DFT results

r2SCAN+rVV10 gives a vacuum-separated HfO$_{2}$ (011) slab containing 10 cation layers and constructed from the monoclinic structure (space group P21/c) (before adsorption) (remark: not checked against measurements; the k-mesh can miss a band edge) an ionization energy averaged over both surfaces of 6.34 eV, a depth of the conduction band minimum below the vacuum level, averaged over both faces of 1.85 eV and a theoretical energy gap (counting any surface states) of 4.50 eV.